At the RPBE level, GaAlN2(11-20) surface (P3m1) (4.8 Å thick film) (remark: doubtful: it includes the strain energy of another functional's geometry) shows a specific surface energy of 1.9 J m⁻².
According to PBEsol, PtPdGe2(100) surface (Pmn21) (5.5 Å thick film) has a specific surface energy of 1.4 J m⁻².
At the PBE level, the (001) surface of LiAlO2 (P41212) (7.8 Å film) (remark: doubtful: it includes the strain energy of another functional's geometry) shows a specific surface energy of 1.7 J m⁻².
At the PBE level, the (010) surface of Mg5S3Se2 (Cm) (4.1 Å film) (remark: doubtful: it includes the strain energy of another functional's geometry) shows a specific surface energy of 0.4 J m⁻².